First-principles data

A neutral W vacancy defect (Vac<sub>W</sub>) (site 1 of 2) in TaWMoP<sub>3</sub> in Pmm2 (48-atom cell, from the pure elements) was studied in SevenNet-l3i5 (machine-learned potential), where its defect formation enthalpy ΔH<sub>f</sub> equals 1.06 eV. A neutral Al vacancy defect (Vac<sub>Al</sub>) in ordered In<sub>0.75</sub>Al<sub>0.25</sub>As<sub>0.5</sub>Sb<sub>0.5</sub> in Pmm2 (32-atom cell, from the pure elements) was studied in GGA-PBEsol, where its defect formation enthalpy ΔH<sub>f</sub> equals 2.54 eV. Within r²SCAN+rVV10, a neutral S-on-Ge antisite defect (S<sub>Ge</sub>) (site 4 of 8) in ordered GeS<sub>0.125</sub>Se<sub>0.375</sub>Te<sub>0.5</sub> in Pm (32-atom cell, from the pure elements) is found to have a defect formation enthalpy ΔH<sub>f</sub> of 0.78 eV. Within r²SCAN, a neutral La vacancy defect (Vac<sub>La</sub>) (next to 8 La and 4 Y) in La<sub>6</sub>YAl in P4/mmm (32-atom cell, from the pure elements) is found to have a defect formation enthalpy ΔH<sub>f</sub> of 1.65 eV.